DFT results

| Crystal | Space group | Case | Theory | Remark | Result |
|---|---|---|---|---|---|
| gas-phase dissociation Zr(OMe)3(OSiMe3)⁻ → Zr(OMe)2(OSiMe3)⁻ + OCH3 | - | - | ωB97M-V//ωB97X-D3(BJ) | not checked against measurements; the ion is at best metastable | energy change on dissociation at 0 K 4.10 eV |
| fluorinated (111) surface of cubic bixbyite In₂O₃, 3.4 F atoms/nm² | - | reaction In* + 3 F* + 2 PEt3(g) → In vacancy + InF3(PEt3)2(g) at a top In atom (originally bonded to 3 O and 3 F), surface area of 1.78 nm² per cell | rev-vdW-DF2//r2SCAN+rVV10 | not checked against measurements | ΔE_overall per atom removed 2.75 eV |
| reaction Sc(Me-amd)Cp2(g) + 4 SiH2I2(g) → ScSi(s) + 3 SiI2(g) + 6 C2H2(g) + 2 HCN(g) + 13/2 H2(g) + 2 I(g) | - | Me-amd: N,N'-dimethylacetamidinate | ωB97M-V with measured sublimation enthalpies and rev-vdW-DF2's formation energy of the solid | this method missed its lab check | ΔrH(298 K) 24.80 eV |
| 4H-SiC | - | nearest-neighbor C_{Si}–Ti_{Si} pair, 4H polytype, charge -1, spin 1/2, on the quasi-cubic site of Si and the quasi-cubic site of Si, about C1 symmetry, nucleus: Si with 4 C at 1.83 to 1.90 Å, 3.15 Å from the atom with the most spin | DD-PBE0 on HSE06 geometries | rough, as it's sensitive to the k-mesh; the isotropic part lacks core polarization | isotropic part of the ²⁹Si hyperfine tensor -37.4 MHz; anisotropic ²⁹Si hyperfine constant b (A∥ = a + 2b) -1.11 MHz |
| wurtzite AlN | P63mc | Zn on Al's site next to Zn on Al's site, charge 0, spin 1, about Cs symmetry, nucleus: Zn with 4 N at 1.97 to 2.20 Å, part of the defect, 2.2 Å from the atom with the most spin | HSE06 | sensitive to the k-mesh | ⁶⁷Zn quadrupolar coupling constant CQ 51.7 MHz; quadrupole asymmetry parameter 0.04; net unpaired spin inside the atomic Voronoi polyhedron 0.049 electrons; spin-up minus spin-down s occupation in the atom's PAW sphere -0.011 electrons; net p-electron spin within the atom's projector augmented-wave sphere 0.018 electrons; atomic d spin population ρd (PAW sphere) 0.044 electrons |
| aqueous-phase Si–N bond cleavage by H2O, assisted by H₃PO₄, at the SiF₂-NH linkage of the ring SiF₂NH(SiH₂NH)₃ (cluster model of silicon nitride) | - | with 3 extra explicit water molecules and 1 M etchant, via an associative route other than the lowest route identified | r2SCAN-D4/SMD//B3LYP-D4 | this method missed its lab check; ωB97M-V's Si-N barriers are far below those from measured etch rates | activation free energy at 25 °C (largest rise from the reactants or any earlier minimum) 43.0 kJ/mol |
| amorphous In-Zn-O with In:Zn = 1:5 | - | O atom (neighbours Zn at 1.93 Å (which has 4 O), Zn at 2.00 Å (4 O), In at 2.10 Å (5 O), Zn at 2.16 Å (5 O); 2.53 Å from the defect) at an O vacancy (charge +2; the missing O was bonded to 3 In and 2 Zn; nearest metals In at 2.5 Å, In at 2.5 Å, Zn at 2.5 Å, In at 2.6 Å and Zn at 2.7 Å) | r2SCAN with a full core hole | such values missed their lab check; a learned potential made the glass | shift in the O K-edge absorption threshold with respect to the same atom without the defect -0.49 eV; E_centroid(with defect) − E_centroid(without defect) for the same atom's O K-edge absorption -0.20 eV |
| a 2-atom Al cluster on bare TiC(100) | - | lowest form found, unreacted with the surface | r2SCAN+rVV10 | this method missed its lab check | per-atom dissociation energy of the supported cluster into isolated adatoms 0.25 eV; reaction energy for cluster(N) → cluster(N−1) + isolated adatom, all adsorbed 0.50 eV; ΔE per atom relative to bulk metal 0.61 eV; Eb = (E_slab + n E_atom − E_cluster/slab)/n 3.12 eV |
| the reaction CoCp2* + O* → Co(Cp)* + cyclo[CH(O)CHCHCHCH]* on Co(0001) | - | - | RPBE//rev-vdW-DF2 | this method puts whole depositions too far uphill | energy change of the surface reaction, each species adsorbed on its own 0.42 eV |
| Zn monomer at a close-packed step on Cu(100) | - | - | r2SCAN+rVV10 | this method missed its lab check on barriers | migration barrier on the upper terrace, by hopping 0.414 eV; hopping activation energy along the base of the step 0.309 eV; step-descent barrier by hopping, from the upper step edge 0.499 eV; Ehrlich-Schwoebel (ES) barrier, hopping mechanism, as descent saddle minus terrace saddle 0.184 eV; step-descent barrier by exchange, from the upper step edge 0.591 eV; Ehrlich–Schwoebel barrier for exchange (step-descent saddle energy minus terrace saddle energy) 0.276 eV |
| SiIOCH(CH₃)₂(a) → SiOCH(CH₃)₂(a) + I(a) on Ti₅Si₃(0001)-Si/Ti | - | - | harmonic transition-state theory on RPBE//rev-vdW-DF2 | the program warned about an electronic state | log10(k1/s⁻¹), forward step, T = 200 °C 5.2; log10(k1/s⁻¹), forward step, T = 300 °C 6.5; log10(k1/s⁻¹), forward step, T = 400 °C 7.5; base-10 logarithm of the per-site reverse rate constant in s⁻¹ at 300 °C and unit coverages -0.1 |
| non-crystalline GeSe₂ | - | reaction Ge-Se + H2O → Ge-OH + H-Se of one molecule with one Ge-Se bond, reactant state with the molecule at the site, one scissile bond of 2.41 Å picked for a low-energy TS, attacked Ge centre bearing 4 Se, departing Se bearing 2 Ge at 108° to the scissile bond | r2SCAN+rVV10 | a learned potential made the glass | Ge(attacked)–Se(leaving) distance 2.42 Å; internuclear distance r between the attacked germanium and the oxygen of the attacking molecule 3.55 Å; O(molecule)–H(transferred) distance 0.97 Å; leaving Se–transferred H separation 2.77 Å |
| amorphous phase of In-Ga-Zn-O with 2:3:1 cation stoichiometry | - | O atom (bonded to 2 Ga and 1 Zn; 3.13 Å from the defect) at interstitial H (charge -1; as a hydroxyl; nearest metals Zn at 2.3 Å, Ga at 2.5 Å, In at 2.7 Å, In at 3.0 Å and Ga at 3.1 Å) | HSE06 on r2SCAN geometries | such values missed their lab check; a learned potential made the glass; it may ionize in a larger cell; metals trap two of the electrons, and in HSE06 such forms are almost never as stable as charge +1; includes a lasting rearrangement of the glass | C_Q(¹⁷O) 5.76 MHz |
| MoBr₄* → MoBr₃* + Br* on Mo(110) precovered with 10.7 H/nm² | - | in-plane cell area 1.12 nm² | harmonic transition-state theory on r2SCAN+rVV10//rev-vdW-DF2 | the same calculation in rev-vdW-DF2 missed its lab check on clean surfaces' barriers; any barrier to entering the layer is left out; may be too fast, as any rise to the separated fragments isn't counted | log₁₀ of the reaction probability per gas-surface collision at 300 °C, without blocking by the layer 0.0 |
| Si₂₈B₆P₄O₇₅ glass (a borophosphosilicate with Si, B and P in the atomic proportions 14:3:2) | - | reaction B-O + HBr → B-Br + H-O of one molecule with one B-O bond, at one 1.38 Å bond of the attacked BO3 unit, selected for low transition-state energy, the leaving O bridging 1 B and 1 Si at an angle of 127° | r2SCAN on r2SCAN+rVV10 geometries | barely checked against measurements; the glass is a bond-switching model; probably about 0.2 eV too low, to judge by coupled cluster on molecules | relative TS energy ΔETS (w.r.t. the gas-phase reactant and guest-free glass) 1.00 eV; ETS − E(lowest state of the molecule beside the bond) 1.23 eV |
| fourth transition state in the aqueous cleavage of the Si-Ge bond of Si(OH)3-GeH3 (a cluster model of SiGe) by water (helped by NH3) | - | 3 further explicit waters, etchant at 1 mol/L, associative path; at this point: H transfer | ωB97M-V/SMD//B3LYP-D4 | - | charge of the central Si in Knizia's intrinsic atomic orbital scheme 1.92 e; IAO charge q(Ge) of the leaving atom -0.14 e |
| solid Y(ptac)3(bipy) | - | molecular crystal, space group P1̄, Z = 2 in the primitive cell, hypothetical structure based on the Er analogue | rev-vdW-DF2 | - | crystal density 1.497 g/cc |
| monoclinic HfO₂ | - | B_{Hf} defect, orientationally averaged, 1×10²⁰ cm⁻³ defects in the +3 charge state, B displaced on relaxation into an interstitial–vacancy-like pair, without phonon–carrier scattering | PBEsol (partly with r2SCAN force constants) + T-matrix and Boltzmann transport | the same calculation in r2SCAN missed its lab check on dopants that give free carriers; the defect's scattering is probably a little low; the host's anharmonic force constants fit less well than usual | lattice thermal conductivity at room temperature with defect scattering from force-constant changes only 8.83 W/m-K |
| the gas-phase reaction Al(CH3)3 + HOSiH2OSiH2OH → Al(OSiH2OSiH2OH)(CH3)2 + CH4 | - | path: direct proton transfer from the second OH; second reactant: a molecular model of a pair of neighbouring silanols; surface modeled: silica | PW6B95-D3(BJ)//ωB97X-D3(BJ) | not checked against measurements | enthalpy of activation at 298 K (singlet pathway, from separated reactants) -34.8 kJ/mol |
| β-Ga2O3 | C2/m | Li on Ga's site, charge +1, spin 3/2, on the Ga site with 4 O at a mean 1.84 Å, about Cs symmetry, nucleus: O with 2 Ga at 1.89 to 2.01 Å and 1 Li at 1.92 Å, 2.98 Å from the atom with the most spin, mean of 2 alike | HSE06 | the ground state is unsure | net p-electron spin within the atom's projector augmented-wave sphere 0.663 electrons |
| the first transition state in the aqueous cleavage of the Si-O bond of Si(OSiH3)2(OH)-OSiH3 (a cluster model of SiO2) by NH2O⁻ | - | 3 further explicit waters, etchant at 1 mol/L, associative path; at this point: Si-O forms and 2 H transfers | B3LYP-D4/C-PCM | - | imaginary frequency magnitude 123 cm^-1 |
| GaN | - | Pd_{Ga} defect, charge 0, spin 3/2, about C3v symmetry, nucleus: Pd with 4 N at 2.09 Å, part of the defect and with the most spin | DD-PBE0 on HSE06 geometries | - | net unpaired spin inside the atomic Voronoi polyhedron 1.417 electrons |
| BN | F-43m | Mg migration by the vacancy mechanism, path: the lowest for long-range travel, on B's site, paired with a vacancy of B, charge -4 | r2SCAN | the pair may not be bound; a rival form or path lies close; not checked against measurements | migration barrier at a hydrostatic volumetric strain of -1.5% 3.213 eV; migration barrier at a hydrostatic volumetric strain of +1.5% 3.163 eV; activation energy for migration in the most favorable orientation, (001) biaxial strain of -2% 2.864 eV; activation energy for migration in the most favorable orientation, (001) biaxial strain of +2% 2.903 eV; diffusion barrier for the most favourable orientation under uniaxial [110] loading, strain -1% 3.099 eV; diffusion barrier for the most favourable orientation under uniaxial [110] loading, strain +1% 3.062 eV |
| rock salt AlN with Mg on 25% of the cation sites and Hf on 25% of the cation sites | - | stress-free, one quasi-random Al24Mg12Hf12N48 cell | LDA | the same calculation in r2SCAN+rVV10 missed its lab check | energy relative to the wurtzite phase -114.0 meV per formula unit |